Computed values

crystal; space group; case; method; remark; surface energy [J/m^2]
rhombohedral SrLuMgZr2N5(11-20) surface; R3m; -; r2SCAN; -; 2.1
cubic MgTe (magnesium telluride); I-43m; (100) facet; r2SCAN+rVV10; -; 0.3
triclinic Al2Zr3P8O24F10(10-1) surface; P-1; -; r2SCAN+rVV10; -; 0.2
hexagonal ErNi4B(10-10) surface; P6/mmm; spin polarisation off; r2SCAN; -; 2.2
orthorhombic LaMoO3(010) surface; Pnma; -; r2SCAN; -; 1.4
ScMoF6; Fm-3m; (100) surface; r2SCAN; may be polar; 1.0
tetragonal Sr2HfS4(101) surface; I-42d; -; r2SCAN+rVV10; perhaps lowered by a distortion; 0.5
monoclinic VSiO3(110) surface; C2/c; -; r2SCAN+U; -; 1.3
orthorhombic Au3Ga4Al2(051) surface; Immm; -; r2SCAN; -; 0.9
hexagonal Ti3W2B4C3(20-23) surface; P-6m2; -; r2SCAN; -; 3.4
tetragonal Mn4Al2B4O12Te(001) surface; I-42m; -; r2SCAN+U; may be polar; 1.1
monoclinic MnSn(PO4)2(10-1) surface; P2_1/m; -; r2SCAN+U; -; 0.7
Co2Pd14S7; Fmm2; (010) surface; PBEsol; -; 1.1
cubic LiAuTe(311) surface; F-43m; -; r2SCAN+rVV10; -; 0.5
TaMnAl; Cmcm; (021) surface; r2SCAN; -; 2.5
AlPO4; I41; (100) surface; r2SCAN; -; 0.2
SrCaAlAsO6; Cm; (11-2) surface; r2SCAN; may be polar; 1.3
cubic MoMn(111) surface; Fd-3m; -; r2SCAN; -; 2.8
monoclinic NaLiRuNbO6(111) surface; Pc; -; r2SCAN; -; 1.0
Na2CdTe2; Ibam; (010) surface; r2SCAN+rVV10; -; 0.3
Hf3TaGaSi; C2; (10-1) surface; r2SCAN; -; 2.4
TaNb2N5; C2/m; (110) surface; r2SCAN; -; 0.8
Cd8Te7Se; F-43m; (110) surface; r2SCAN+rVV10; -; 0.4
trigonal Li4SrIn4Ge4(10-11) surface; P-3m1; -; r2SCAN; -; 0.6
tetragonal PaMnCoSi2(103) surface; P4/nmm; -; r2SCAN; -; 1.8
trigonal B6OS6(0001) surface; P-3m1; -; r2SCAN+rVV10; -; 0.1
tetragonal NiPd2Cu(212) surface; P4/mmm; -; PBEsol; -; 2.0
monoclinic InSe (indium(II) selenide); C2/m; (100) facet; r2SCAN+rVV10; -; 0.4
trigonal Mg3B2I12(01-13) surface; P-3; -; r2SCAN; -; 0.1
GaTi4N3; P63/mmc; (10-12) surface; r2SCAN; -; 2.1
monoclinic NiTi3N4(103) surface; P2_1/m; -; r2SCAN; -; 1.4
monoclinic As2Se3 (arsenic(III) selenide); C2/m; (20-1) facet; r2SCAN+D4; -; 0.2